{"compound": "Sc2VRh5B2", "space_group": "P4/mbm", "system": "vanadium-site Nb, 1 in 4", "method": "r2SCAN", "average DOS within approximately ±0.4 eV of the Fermi level [states/eV per atom]": 0.364, "spin polarization P close to the Fermi level [%]": 29.93, "total spin moment per cell [Bohr magnetons]": 5.553, "largest on-site spin moment [Bohr magnetons]": 1.718}
{"compound": "MoPd12Sn3", "space_group": "P4/mmm", "system": "Sn-site Sb (site 1 of 2), 1 in 6", "method": "r2SCAN", "lattice parameter a [Å]": 3.977, "unit-cell parameter c [Å]": 15.96, "⟨d⟩ from the doped site to its 12 NNs [Å]": 2.829, "lattice volume change on a per-atom basis [%]": 0.179}
{"compound": "Ir3Rh3Pt", "space_group": "R-3", "method": "r2SCAN", "average DOS within approximately ±0.4 eV of the Fermi level [states/eV per atom]": 1.137}
{"compound": "Zr2RuGe2", "space_group": "P4/mbm", "method": "PET-MAD-S 1.6 (machine-learned potential)", "incompressibility [GPa]": 153}
{"compound": "Hf2FePtSb2", "space_group": "I-42d", "system": "neutral Pt on the Sb site, 24-atom cell, from the pure elements", "method": "r2SCAN+rVV10", "defect formation enthalpy ΔH_f [eV]": 1.61}
{"compound": "Ba3AlN3", "space_group": "P63/m", "system": "neutral vacancy on the Ba sublattice, 42-atom cell", "method": "HSE06", "remark": "doubtful", "calculated maximum gap around the Fermi energy [eV]": 0.705, "total spin moment per cell [Bohr magnetons]": 2}
{"compound": "Au7Al3", "space_group": "P63mc", "method": "SCAN+rVV10", "average DOS within approximately ±0.4 eV of the Fermi level [states/eV per atom]": 0.271}
{"compound": "beta-HgS", "space_group": "F-43m", "system": "S-site O, 6.25% O", "method": "r2SCAN", "lattice parameter a [Å]": 5.880, "⟨d⟩ from the doped site to its 4 NNs [Å]": 2.295, "lattice volume change on a per-atom basis [%]": -2.454}
{"compound": "CdHg2Zn2Se5", "space_group": "I-4m2", "method": "HISS", "calculated E_g [eV]": 1.28}
{"compound": "FePtCu2", "space_group": "I-4m2", "system": "(100) surface, 5.5 Å film", "method": "r2SCAN+rVV10", "WF [eV]": 4.81}
{"compound": "RhPtPdSn", "space_group": "Pmmm", "system": "neutral Rh-on-Sn antisite, 32-atom cell, from the pure elements", "method": "PET-OMat-S (machine-learned potential)", "defect formation enthalpy ΔH_f [eV]": 2.19}
{"compound": "Y2ZrP3", "space_group": "I4/mmm", "system": "(100) facet, 5.8 Å film", "method": "LDA", "average DOS within approximately ±0.2 eV of the Fermi level [states/eV per atom]": 0.505}
{"compound": "Sr6Pt2Au", "space_group": "P-31m", "system": "(11-20) surface, 11.1 Å film", "method": "PET-MAD-S 1.6 (machine-learned potential)", "E_surf [J m⁻²]": 0.66}
{"compound": "PdSeS", "space_group": "P3m1", "method": "rVV10", "average DOS within approximately ±0.4 eV of the Fermi level [states/eV per atom]": 0.393, "mixing enthalpy with respect to P-3m1 PdSe2 and P-3m1 PdS2 [meV per atom]": 3.636}
{"compound": "MgCdSTe", "space_group": "Pmc21", "method": "HSE06", "calculated E_g [eV]": 2.20}
{"compound": "YbRu2Si2", "system": "(100)-oriented film, about 8 Å thick, with Au for the outermost Ru", "method": "TM", "average DOS within approximately ±0.2 eV of the Fermi level [states/eV per atom]": 0.533}
{"compound": "Sr2CaIr", "space_group": "Pnma", "system": "(010) surface, 4.8 Å film", "method": "r2SCAN+SOC", "WF [eV]": 2.59}
{"compound": "Ag4CuIn3", "space_group": "P3m1", "system": "neutral vacancy on the Ag sublattice (site 3 of 4), 32-atom cell", "method": "r2SCAN", "average DOS within approximately ±0.4 eV of the Fermi level [states/eV per atom]": 0.288}
{"compound": "Be2SeTe", "space_group": "I-42d", "system": "(110) surface, 5.7 Å film", "method": "HSE06", "calculated minimum direct band gap [eV]": 2.264}
{"compound": "FrCuO2", "space_group": "Cmcm", "method": "r2SCAN+D4", "volume per atom [Å3/atom]": 22.6}
{"compound": "MgScPtCu", "space_group": "F-43m", "system": "Pt-site Ni, 1 in 8", "method": "PET-OMat-S (machine-learned potential)", "substitution energy E_sub [eV]": 1.65}
{"compound": "VCo2Si3", "space_group": "R3m", "system": "Co-site Fe (next to 5 Si and 3 V), 1 in 8", "method": "PBEsol", "average DOS within approximately ±0.4 eV of the Fermi level [states/eV per atom]": 0.578}
{"compound": "ScTiCo2", "space_group": "P4/mmm", "system": "(110) facet, 4.2 Å film", "method": "PBEsol", "WF [eV]": 3.80}
{"compound": "Co2Ni2Si3Ge5", "space_group": "Cm", "system": "neutral Ge-on-Si antisite (site 2 of 3), 36-atom cell", "method": "r2SCAN", "mean outward relaxation of the nearest neighbours around the defect [Å]": 0.026, "maximum host-atom displacement [Å]": 0.102}